{"formula": "monoclinic TiHf2Se2Te4", "sg": "C2/m, #12", "case": "ultrathin sheet, number of layers: 1", "xc": "DFT (r2SCAN)", "remark": "doubtful: it includes the strain energy of another functional's geometry", "ΔH_f [eV/atom]": -1.08}
{"formula": "Mn2CoIrNi5", "sg": "Cm", "xc": "DFT (r2SCAN)", "ΔH_f [eV/atom]": -0.12}
{"formula": "monoclinic Co5Rh3", "sg": "P2/m, #10", "xc": "DFT-PBEsol", "ΔH_f [eV/atom]": 0.09}
{"formula": "tolovkite (IrSbS)", "sg": "P213", "xc": "DFT-PBEsol", "ΔH_f [eV/atom]": -0.55}
{"formula": "trigonal TiSn2Se6", "sg": "P-31m, #162", "xc": "rev-vdW-DF2", "ΔH_f [eV/atom]": -0.54}
{"formula": "tetragonal AgBS2", "sg": "I-42d, #122", "xc": "DFT-PBEsol", "ΔH_f [eV/atom]": -0.29}
{"formula": "monoclinic Ni4PdFe", "sg": "C2/m, #12", "xc": "hybrid DFT (HSE06)", "remark": "doubtful: it includes the strain energy of another functional's geometry", "ΔH_f [eV/atom]": -0.17}
{"formula": "rhombohedral Ti2Ta3C5", "sg": "R-3m, #166", "xc": "SG4", "remark": "doubtful: it includes the strain energy of another functional's geometry", "ΔH_f [eV/atom]": -0.79}
{"formula": "Sr2SnS3", "sg": "C2/c", "xc": "optB88-vdW", "remark": "doubtful: it includes the strain energy of another functional's geometry", "ΔH_f [eV/atom]": -1.79}
{"formula": "rhombohedral silver aluminium selenide", "sg": "R-3m, #166", "xc": "DFT (r2SCAN)", "ΔH_f [eV/atom]": -0.64}
{"formula": "U2CoPtSn", "sg": "Pmc21", "xc": "SevenNet-0 (machine-learned potential)", "remark": "doubtful: it relaxed to a cell whose proportions differ from the given one's by over 8%", "ΔH_f [eV/atom]": -0.45}
{"formula": "BaGa4O7", "sg": "C2/c", "xc": "GAM", "remark": "doubtful: it includes the strain energy of another functional's geometry", "ΔH_f [eV/atom]": -1.94}
{"formula": "orthorhombic Sn4Y3", "sg": "Cmcm, #63", "xc": "DFT (r2SCAN)", "ΔH_f [eV/atom]": -0.77}
{"formula": "V5Sn", "sg": "Cmmm", "xc": "DFT (r2SCAN)", "ΔH_f [eV/atom]": -0.06}
{"formula": "tetragonal In4La5Sr", "sg": "P4/mmm, #123", "xc": "optPBE-vdW", "remark": "doubtful: it includes the strain energy of another functional's geometry", "ΔH_f [eV/atom]": -0.38}
{"formula": "Ta2WB2", "sg": "P4/mbm", "xc": "r2SCAN+SOC", "ΔH_f [eV/atom]": -0.73}